Formula & Space group & Case & Theory & Remark & Result \\
\hline
NiCu3 & Pm-3m & dilute Sn solute & DFT (r2SCAN) & it replaces Cu; with a chemical potential of 0.0 eV for the replaced atom & E$_{sol}$ relative to the pure solute element -0.33 eV \\
NiBi3 & Pnma & dilute Ba solute & r2SCAN+rVV10 & it replaces Bi; with a chemical potential of 0.0 eV for the replaced atom & E$_{sol}$ relative to the pure solute element -2.09 eV \\
monoclinic CoNi$_{3}$Si$_{4}$ & #11 & isolated Ga impurity & DFT (r2SCAN) & it replaces Si; with a chemical potential of -0.31 eV for the replaced atom & E$_{sol}$ relative to the pure solute element -0.01 eV \\
orthorhombic PdSe$_{2}$ & #61 & isolated Mn impurity & r2SCAN+rVV10 & it replaces Pd; with a chemical potential of -0.94 eV for the replaced atom & E$_{sol}$ relative to the pure solute element -1.13 eV \\
white tin (Sn) & - & isolated La impurity & DFT (r2SCAN) & it replaces Sn & E$_{sol}$ relative to the pure solute element -1.32 eV; relaxation volume ΔV$_{rel}$ 15.6 Å³ per solute atom; strongest impurity–vacancy binding energy (vacancy on a neighbouring site) 1.00 eV \\
Pt2Te3 & R-3m & dilute Mn solute & r2SCAN+rVV10 & it replaces Pt; with a chemical potential of -0.31 eV for the replaced atom & E$_{sol}$ relative to the pure solute element -0.07 eV \\
Heusler MgNi$_{2}$Sn & - & isolated Pd impurity & DFT (r2SCAN) & it replaces Ni; with a chemical potential of -0.03 eV for the replaced atom & E$_{sol}$ relative to the pure solute element -0.73 eV \\
hexagonal Ti$_{2}$AlO & #194 & isolated Bi impurity & DFT (r2SCAN) & it replaces Al; with a chemical potential of -0.72 eV for the replaced atom & E$_{sol}$ relative to the pure solute element 0.66 eV \\
hexagonal Hf$_{5}$Al$_{3}$N & #193 & dilute O dopant on a N site (O$_{\mathrm{N}}$) & DFT (r2SCAN) & with a chemical potential of -3.75 eV for the replaced atom & E$_{sol}$ relative to the pure solute element -5.57 eV \\
rhombohedral Bi$_{3}$Se$_{4}$ & #166 & isolated Mn impurity & r2SCAN+rVV10 & it replaces Bi; with a chemical potential of 0.0 eV for the replaced atom & E$_{sol}$ relative to the pure solute element -1.24 eV \\
hcp Ru & #194 & isolated As impurity & DFT (r2SCAN) & it replaces Ru & E$_{sol}$ relative to the pure solute element 0.76 eV; enthalpy of solution at saturation 1.43 eV; relaxation volume ΔV$_{rel}$ 1.3 Å³ per solute atom; strongest impurity–vacancy binding energy (vacancy on a neighbouring site) 0.63 eV \\
L10 FePt & P4/mmm & dilute Mn solute & DFT (r2SCAN) & it replaces Fe; with a chemical potential of -0.43 eV for the replaced atom & E$_{sol}$ relative to the pure solute element -1.04 eV \\